Task: estimate the rev-vdW-DF2 result for solid Al(C9H16NO2)3 (C9H16NO2 has SMILES CCOCCN=C(C)C=C(C)[O-]) (molecular crystal, space group P21/c, 4 formula units per primitive cell, hypothetical packing copied from the Ga analogue) (remark: this method missed its lab check on differences between like compounds; this functional's sublimation energies depend on the pseudopotentials).
Answer: sublimation energy excluding zero-point and thermal contributions 170.2 kJ mol⁻¹, latent heat of sublimation at 298 K, estimated by subtracting 2RT from the static energy 165.3 kJ mol⁻¹, cohesive energy of the crystal relative to unrelaxed molecules 185.9 kJ mol⁻¹ and energy of the gas-phase optimised molecule relative to the isolated molecule in its crystal conformation -15.7 kJ mol⁻¹

Task: estimate the LAK on r2SCAN geometries result for an O atom (bonded to 3 In at 2.09 to 2.19 Å) (the higher in coupling of 2 such) in In-Zn-O in the amorphous phase (In:Zn at. ratio 5:1) (defect-free, melt-quenched sample 7) (remark: such values missed their lab check; a learned potential made the glass).
Answer: NQCC C_Q for ¹⁷O 3.58 MHz

Q: What does r2SCAN with HSE06 band edges + a polaron self-interaction correction give for the point defect Li_La in rhombohedral AlLaO3 (under the most favourable growth conditions for the dopant, Δμ_Li = -2.97 eV and Δμ_La = -8.05 eV relative to the elemental phases) (remark: not checked against measurements)?
A: The E_form at the VBM (q = -1) is 4.70 eV.

Task: estimate the transition-state theory on r2SCAN+rVV10 result for a single Na adatom on uncoated GaN(10-10) (remark: this method missed its lab check on barriers; may depend on the cell and k-mesh; the prefactor is assumed, and may be tenfold off; only a scale, as the barrier is under 3 kT).
Answer: k_hop per path along the easiest direction (T = 250 °C) 8.1e+11 s⁻¹ and k_hop per path along the easiest direction (T = 400 °C) 1.9e+12 s⁻¹

Q: What does HSE06 ΔSCF on r2SCAN geometries give for a Ga atom (neighbours O at 1.81, 1.86 and 1.87 Å; H at 1.63 Å; nearest metal Ga at 2.95 Å; 1.63 Å from the defect) at an O vacancy holding one H (charge +1; as H on metal; the missing O was bonded to 3 Ga and 1 Zn; nearest metals Ga at 1.8 Å, Ga at 2.0 Å, Ga at 2.4 Å, Zn at 2.6 Å and Ga at 3.6 Å) in amorphous oxide with a metal composition of In:Ga:Zn = 1:4:1 (remark: not checked against measurements; a learned potential made the glass; without the cell's charged background, about 0.2 eV higher per unit of positive charge)?
A: The ΔEB(Ga 2p) with respect to the pristine-film Ga average is 0.03 eV.

Q: What does rev-vdW-DF2 with HSE06 band edges give for interstitial Mo in Al7BN8 in Cm (an ordered alloy, with the pure elements as reservoirs) (remark: a lower state may be missing; not checked against measurements)?
A: The defect formation energy at mid-gap is 4.65 eV and the stable charge state q at midgap EF is 0.00 e.

Q: What does PBEsol ΔSCF on r2SCAN+rVV10 geometries give for a surface Ta atom (bonded to 10 Ta, and to B and Cl of the adsorbate; 0.1 Å above the adsorbate-free surface's top heavy atom; Ta-Ta 2.77 to 3.39 Å, Ta-adsorbate B 2.23 Å, Ta-adsorbate Cl 2.54 Å) beside reacted BCl3 (split into BCl (on Ta) and 2 × Cl (on Ta)) on bare Ta(110) (coverage 0.81 per nm²) (remark: its lab check passed, but had no case like this; other products may be lower)?
A: The EB(Ta 4f7/2) (EF = 0, calibrated to one experimental line) is 21.81 eV and the XPS chemical shift of Ta 4f7/2 from the substrate component is 0.25 eV.

Task: estimate the r2SCAN on HSE06 geometries result for a nearest-neighbor C_Si–C_Si pair in 3C-SiC in F-43m, #216 (3C polytype, charge +1, spin 1/2, about Cs symmetry, nucleus: C with 4 Si at 1.88 to 1.89 Å, 2.93 Å from the atom with the most spin, mean of 2 alike).
Answer: Voronoi spin population of the atom 0.037 electrons

Task: estimate the DFT-HSE06 result for Au on Ga's site in luzonite Ga3AlAs4 in P-43m (an ordered alloy, with the pure elements as reservoirs) (remark: not converged with the cell's size; a lower state may be missing; not checked against measurements).
Answer: E_form at the VBM (q = 0) 2.77 eV

Q: What does TASK on r2SCAN geometries give for CdTe:Cl (F-43m, N_Cl = 4.5×10²⁰ cm⁻³, 3.12% of Te sites) (non-SOC calculation, ordered array of charge-neutral dopants, undoped r2SCAN+rVV10 cell parameters) (remark: not checked against measurements)?
A: The doped-to-undoped band velocity ratio at the Fermi surface, corrected for supercell band folding is 0.97, the retained spectral weight (unfolded band, Fermi surface) is 82 %, the relative Cl weight in the band's Fermi-surface states is 2.6 % and the projection of the pristine host band onto the atom the dopant replaces, at the Fermi surface is 1.5 %.

Task: estimate the ωB97M-V//ωB97X-D3(BJ) result for the exchange reaction MoOF4(g) + SiH2I2(g) → MoOF3I(g) + SiH2FI(g).
Answer: Eckart κ(T) for the highest transition state at T = 100 °C 1, Eckart κ(T) for the highest transition state at T = 200 °C 1, Eckart κ(T) for the highest transition state at T = 300 °C 1 and Eckart κ(T) for the highest transition state at T = 400 °C 1

Q: What does r2SCAN+rVV10 give for a freestanding (100)-oriented ZrO2 thin film 6 cation layers thick, cut from the ferroelectric orthorhombic Pca2_1 phase (c as the polar axis, uptake of 1 HF per surface in a 26 Å² cell) (remark: not checked against measurements; the bare film is only metastable; sensitive to the arrangement of H)?
A: The ΔIP vs. bare film (bulk VBM reference, mean of both surfaces) is 0.21 eV.

Task: estimate the HSE06 ΔSCF on r2SCAN geometries result for an O atom (neighbours Ga at 1.86 Å (which has 5 O), Ga at 1.87 Å (5 O), Zn at 1.93 Å (4 O); 3.87 Å from the defect) at an O vacancy holding one H (charge +1; as H on metal; the missing O was bonded to 3 Ga; nearest metals Ga at 1.6 Å, Ga at 2.2 Å, Ga at 2.7 Å, Zn at 3.2 Å and Ga at 3.5 Å) in Ga-Zn-O in the amorphous phase (Ga:Zn at. ratio 2:1) (remark: not checked against measurements; a learned potential made the glass; without the cell's charged background, about 0.2 eV higher per unit of positive charge).
Answer: ΔEB(O 1s) with respect to the pristine-film O average -0.19 eV

Q: What does r2SCAN+rVV10 give for the etch step (*N)SiF3 + HCl(g) → *NH + SiClF3(g) (HCl breaking the last Si-N back bond; once the site has reacted with 2 HF) on β-Si3N4(0001) with 6.0 OH and 6.0 NH per nm² (1.50 nm² cell) (remark: a proton is already shared or passed in the adsorbed state; other bonds change too; the reference surface relaxed to a lower form; the surface is metastable, as it has a lower form)?
A: The vibrational zero-point correction to ΔE‡ with respect to the pre-reaction adsorption complex is -0.14 eV and the zero-point energy correction to the adsorption energy prior to reaction is 0.14 eV.

Task: estimate the PBE0-D3(BJ)//ωB97X-D3(BJ) result for the gas-phase formation of Hf(NH2)2I2 and HI from Hf(NH2)I3 and NH3 by protonolysis (remark: the same calculation in ωB97M-V missed its lab check on transition metals' reaction enthalpies).
Answer: ΔH of reaction at 298 K 70.6 kJ mol⁻¹

Q: What does r2SCAN on PBEsol geometries give for randomly distributed Cu_Ni substitutional defects in NiSi in Pnma, #62 (concentration 12% on the nickel sublattice, 6.2 per 100 sites overall)?
A: The approximate percentage of the projected density of states at EF on Ni atoms is 73 %, the approximate percentage of the projected density of states at EF on Si atoms is 21 % and the approximate percentage of the projected density of states at EF on Cu atoms is 6 %.